DFT results

r2SCAN gives Ge_Si at the 90° Shockley partial in cubic Si (Fd3̄m, cubic) (Burgers vector 1/6⟨112⟩, line along ⟨110⟩, glide plane (111), core structure: glide set, with the double-period reconstruction, one defect per 15.4 Å of line) (remark: this method missed its lab check) a defect–dislocation interaction energy at defect charge q = 0, with attraction counted as positive of 0.09 eV. dielectric-dependent r²SCAN hybrid on r²SCAN geometries gives Al_Si at a 30° Si-core Shockley partial on the (0001) basal plane of hexagonal SiC (P6₃mc, hexagonal) (4H polytype, Burgers vector 1/3⟨1-100⟩, line along ⟨11-20⟩, glide plane (0001), core structure: glide set, with its core atoms paired along the line, one defect per 12.3 Å of line) (remark: the same calculation in r2SCAN missed its lab check in Si) a defect–dislocation interaction energy at defect charge q = -1, with attraction counted as positive of 0.37 eV.